Simulation summary

Within r²SCAN+rVV10, Tl2Mg3Te4 (Pnma) is found to have a calculated band gap of 1.92 eV. NbNF2 (I4cm, No. 108) was studied in HSE06 hybrid DFT, where its calculated band gap equals 2.23 eV.